compound & symmetry & method & net magnetic moment μ [μB/atom] \\
\hline
SrAgF$_{4}$ & I4/mcm & r²SCAN & 0.00 \\
Na2SeO4 & Fddd & PBE & 0.00 \\
Rb$_{4}$OCl$_{2}$ & I4/mmm & r²SCAN & 0.00 \\
HgB$_{2}$S$_{4}$ & Ama2 & r2SCAN+rVV10 & 0.00 \\
Ti$_{2}$Cu & I4/mmm & r²SCAN & 0.00 \\
BeTe & Pm$\bar{3}$n & r²SCAN & 0.00 \\
Ta3Nb7Si4B2 & Cm & PBE & 0.00 \\
NaAs2F7 & Pnnm & r2SCAN+rVV10 & 0.00 \\